First-principles data

trigonal WSi3C4 (P3m1, #156) by SCAN (remark: doubtful: it includes the strain energy of another functional's geometry) -> formation energy per atom -0.04 eV/atom
trigonal InB5N5P (P3m1, #156) by PET-OMat-S (machine-learned potential) (remark: doubtful: it includes the strain energy of another functional's geometry) -> formation energy per atom -0.13 eV/atom